DFT results

DFT (r2SCAN) gives orthorhombic TaNiPt (Ama2, No. 40) an energy of formation of -0.6 eV/atom.

DFT (r2SCAN) predicts that GdNi3Sn2 (P6/mmm) has a net moment of 1.3 μB/atom.